Calculated properties

Calculations on cadmium stannate in C2/m, no. 12 with MACE-MPA-0 (machine-learned potential) yield a lowest zone-centre optic mode frequency (negative when imaginary) of 68.50 cm⁻¹. Calculations on Ag2 Li1 P1 Se4 in I-4, no. 82 with DFT-PBEsol yield a theoretical bandgap energy of 0.86 eV. With DFT-r2SCAN, we obtain for As4 Ba2 Cr4 N1 in Pmmm, no. 47 (magnetic ordering: ferromagnetic) a formation energy of -0.72 eV atom⁻¹. With DFT (LDA), we obtain for Ca1 Co1 Ge2 Ru1 in I-4m2, no. 119 (+2.4% axial strain in the [001] direction) an electronic density of states near the Fermi level (within about 0.2 eV) of 0.604 states/eV per atom. With SevenNet-l3i5 (machine-learned potential), we obtain for ordered Ga₀.₇₅Al₀.₂₅As₀.₂₅Sb₀.₇₅ in R3m, no. 160 a formation energy of -0.18 eV atom⁻¹. Calculations on Pt3 Re1 Si4 Y2 in P-4m2, no. 115 with DFT-HSE06 yield an electronic density of states near the Fermi level (within about 0.2 eV) of 0.268 states/eV per atom. With GW (G₀W₀@PBEsol), we obtain for aluminum tetraoxycarbide in Cmc2₁, no. 36 (+2% (001) biaxial strain, out-of-plane dimension fixed) a theoretical direct gap Eg,dir of 5.607 eV. Calculations on Ta4MoSSe9 in R3m with r2SCAN+rVV10 yield a formation energy of -0.92 eV atom⁻¹. Calculations on C₄H₁₂CuN₂O₄ in P2₁/c, no. 14 (external pressure of 1 GPa) with r2SCAN+D3(BJ) (remark: doubtful: two programs disagree under rVV10) yield a CBM effective mass of 4.49 mₑ. With rVV10, we obtain for C₁₀H₈BrAs₃O₂ in P2₁/m, no. 11 a lowest zone-centre optic mode frequency (negative when imaginary) of -142.8 cm⁻¹. Calculations on KLiCd3O4 in Cm with MACE-MPA-0+D3(BJ) (machine-learned potential) yield a polycrystalline shear modulus in the Voigt-Reuss-Hill approximation of 24.81 GPa, a Hill-averaged Young's modulus of 66.15 GPa, a Poisson's ratio νH in the Hill approximation of 0.333, a longitudinal sound velocity vl (polycrystalline) of 4.291 km s⁻¹, a S-wave velocity of the polycrystalline material of 2.147 km s⁻¹ and a Debye temperature from elastic wave velocities of 288.6 K. Calculations on Pd2Co3Ni2 in R3m (-2% biaxial strain in the (11-20) plane) with DFT-PBEsol yield a net magnetic moment μ of 1.03 μB/atom. Calculations on ordered HgS₀.₅Se₀.₅ in R3m, no. 160 (R3m-type order, 12% pairs of dissimilar atoms) with DFT-PBEsol yield a formation energy of -0.18 eV atom⁻¹. With HSE12, we obtain for Ti2ZrMoS8 in P2/m (-2.25% uniaxial strain along [100], other dimensions held) a net magnetic moment μ of 0.17 μB/atom. With DFT-HSE06, we obtain for B1 F1 Mg2 O3 in R-3c, no. 167 a formation energy of -2.92 eV atom⁻¹. Calculations on ordered Cd₀.₆Mg₀.₄S₀.₈Se₀.₂ in Imm2, no. 44 with PET-MAD-S 1.6 (machine-learned potential) yield a polycrystalline shear modulus in the Voigt-Reuss-Hill approximation of 39.52 GPa, a Hill-averaged Young's modulus of 101.0 GPa, a Poisson's ratio νH in the Hill approximation of 0.278, a longitudinal sound velocity vl (polycrystalline) of 5.085 km s⁻¹, a S-wave velocity of the polycrystalline material of 2.822 km s⁻¹ and a Debye temperature from elastic wave velocities of 345.7 K.